DFT results

We ran MACE-MPA-0 (machine-learned potential) on NbIrSi in Imma and found that its energy of formation is -0.62 eV/atom. We ran MS-B86bl on Sr2CoPO6 in Fm-3m and found that its energy of formation is -2.00 eV/atom. We ran PBEsol on LaLuP2 in Imma and found that its energy of formation is -1.52 eV/atom. We ran r2SCAN+rVV10 on NbReSTe₃ in P3m1 and found that its energy of formation is -0.27 eV/atom. We ran PBEsol on PtCoCu₂Al₆ in P3m1 and found that its energy of formation is -0.51 eV/atom. When InCuPbS₃ in Cmcm is calculated with PET-OMat-S (machine-learned potential), the energy of formation is -0.41 eV/atom. When Re3PtS4Te4 in R3m is calculated with r²SCAN, the energy of formation is -0.37 eV/atom. We ran HSE06 on Zr4SnSe6Te4 in P3m1 (remark: doubtful: it includes the strain energy of another functional's geometry) and found that its energy of formation is -1.13 eV/atom. When KRuO₃ in P2₁/m is calculated with LDA (remark: doubtful), the energy of formation is -1.60 eV/atom. When PbMo₆C₃Ge₄ in R3m is calculated with PBEsol, the energy of formation is 0.57 eV/atom. We ran HSE06 on Ca4HgTe4S in Immm and found that its energy of formation is -1.49 eV/atom. We ran AM05 on Ba₃FeNb₂O₉ in P-3m1 (remark: doubtful: it includes the strain energy of another functional's geometry) and found that its energy of formation is -2.81 eV/atom. We ran rev-vdW-DF2 on Pd₆Se in R-3m (remark: doubtful: it includes the strain energy of another functional's geometry) and found that its energy of formation is -0.03 eV/atom. We ran LDA on Hf₃S₃Se₂Te in P3m1 (remark: doubtful: it includes the strain energy of another functional's geometry) and found that its energy of formation is -1.41 eV/atom. When AuAg₂Te₂ in C2/m is calculated with PBEsol, the energy of formation is 0.03 eV/atom. When FeAlSi in C2/m is calculated with PBEsol, the energy of formation is -0.33 eV/atom.